{"formula": "As on Ga's site with added H near the interface of Al2O3 on cation-terminated In0.5Ga0.5As(001)", "case": "0.6 Å into the In0.5Ga0.5As from interface 1, the upper cation-terminated (001) face of In0.5Ga0.5As against Al2O3", "xc": "HISS", "remark": "one site in one model; a metastable level in HSE06; the passivant doesn't stay bonded at the defect; the same calculation in HSE06 missed its lab check", "E(+3/+2) − E_V, with E_V of In0.5Ga0.5As [eV]": 0.52}